Calculated properties

Within r²SCAN, an ordered alloy with boron at a site fraction x = 1/8 on the aluminum sublattice of AlN in P6_3mc (wurtzite phase, neutral Al7BN8 cell with P3m1 symmetry, under uniaxial tensile stress in the [0001] direction) (remark: the structure may change to another form before the highest stress) is found to have a B-N bond length (most elongated bond of this type) under a tensile strain of 19.1% of 3.233 Å, a B-N bond length (most elongated bond of this type) under a tensile strain of 20.3% of 3.195 Å and a B-N bond length (most elongated bond of this type) under a tensile strain of 21.6% of 3.244 Å.